When CoCrGeO6 (P4_2nm) is calculated with r²SCAN+U, the elastic stiffness C11 is 314 GPa, the elastic stiffness C12 is 227 GPa, the elastic stiffness C13 is 174 GPa, the elastic stiffness C33 is 525 GPa, the elastic stiffness C44 is 154 GPa and the elastic stiffness C66 is 237 GPa.